Calculated properties

r²SCAN run on substitutional W on a Si site at the C54 TiSi₂(001)/bcc Ta(110) coincidence interface, most stable site, one solute atom per 1.18 nm², matched at 6:15 surface cells, rotated by 10.7°, Ta strained by 1.6% and 0.2%, with a the shortest axis and c the longest (remark: an idealized interface, with no sites tried inside the Ta) finished: solute-to-nearest-Si distance for the W solute = 2.48 Å, solute-to-nearest-Ta distance for the W solute = 2.72 Å, solute-to-nearest-Ti distance for the W solute = 2.87 Å, Bader charge on the W solute atom = -0.28 e, V_Vor(W solute) = 15.5 Å³